{"compound": "BaMnZnSe3 (barium manganese zinc selenide)", "space_group": "Cmcm, #63", "system": "S_Se defect (6-fold site), substituted fraction x = 1/18", "method": "EV93", "remark": "not the ground state", "computed largest energy gap near the Fermi level [eV]": 0.999, "computed HOMO-LUMO gap [eV]": 0.999}
{"compound": "Cu2CdSnSSe3", "space_group": "Cm", "method": "HISS", "remark": "doubtful", "computed largest energy gap near the Fermi level [eV]": 1.155}
{"compound": "Ca3ZnO4 (calcium zinc oxide)", "space_group": "Pmn21, #31", "method": "HSE06 hybrid DFT", "computed largest energy gap near the Fermi level [eV]": 3.984, "computed HOMO-LUMO gap [eV]": 3.984}
{"compound": "As8B2Ga3In3", "space_group": "Pm, #6", "method": "B3LYP", "computed largest energy gap near the Fermi level [eV]": 0.635, "computed HOMO-LUMO gap [eV]": 0.635}
{"compound": "ordered In0.5Al0.5P", "space_group": "I-42d, #122", "method": "r2SCAN meta-GGA", "computed largest energy gap near the Fermi level [eV]": 1.982, "computed HOMO-LUMO gap [eV]": 1.982, "observed": "In0.5Al0.5P (alloy, F-43m): smallest direct gap = 2.61 eV (film, 6e+17 carriers per cm³, p-type cladding layer in laser structure, photoreflectance)"}
{"compound": "CsYMnBr6 (cesium yttrium manganese bromide)", "space_group": "P312, #149", "system": "K_Cs defect, substituted fraction x = 1/6", "method": "r2SCAN meta-GGA", "computed largest energy gap near the Fermi level [eV]": 3.498, "computed HOMO-LUMO gap [eV]": 3.498}
{"compound": "F2MnO8P2V", "space_group": "P-1, #2", "system": "Mn_P⁰ defect, 28 atoms per supercell", "method": "HSE06 hybrid DFT", "computed largest energy gap near the Fermi level [eV]": 2.182, "computed HOMO-LUMO gap [eV]": 2.182, "total magnetization of the cell [μB]": 10, "maximum local spin moment [μB]": 3.500}
{"compound": "MgCd2S3", "space_group": "P3m1", "system": "Ga substituting for Cd (site 4 of 4), 1 in 12", "method": "MS2", "computed largest energy gap near the Fermi level [eV]": 1.583, "computed HOMO-LUMO gap [eV]": 0.000}
{"compound": "C2SiTi", "space_group": "P-4m2, #115", "system": "P_C defect, with 6.25% phosphorus", "method": "HSE06 hybrid DFT", "computed largest energy gap near the Fermi level [eV]": 1.397, "computed HOMO-LUMO gap [eV]": 0.000}
{"compound": "CsB3H8", "space_group": "Cmcm", "method": "HLE17", "computed largest energy gap near the Fermi level [eV]": 7.096, "computed HOMO-LUMO gap [eV]": 7.096}
{"compound": "Ga2Se2Te", "space_group": "I41md, #109", "system": "Ti_Ga defect, substituted fraction x = 1/16", "method": "HSE06 hybrid DFT", "remark": "doubtful", "computed largest energy gap near the Fermi level [eV]": 1.986}
{"compound": "Cs2HgI4 (cesium mercury iodide)", "space_group": "P21, #4", "system": "Br_I defect (site 3 of 4), substituted fraction x = 1/16", "method": "HSE06 hybrid DFT", "computed largest energy gap near the Fermi level [eV]": 2.994, "computed HOMO-LUMO gap [eV]": 2.994}